Simulation summary

Task: estimate the HSEsol result for CsGaSe2 (C2/c).
Answer: theoretical band gap 3.38 eV

Task: estimate the optB88-vdW result for GaInSSe (P63mc).
Answer: theoretical band gap 0.73 eV